regular N atom (as a self-trapping site) near the interface of SiO2 on Si3N4, 3.1 Å from interface 1 in a-Si₃N₄, coordinated by 3 Si
functional: HISS
remark: one site in one model; shallow levels aren't counted
lowest-formation-energy charge state with the Fermi level at the valence band edge of amorphous Si₃N₄: 0.00 e
q at E_F = E_CBM of amorphous Si₃N₄: -2 e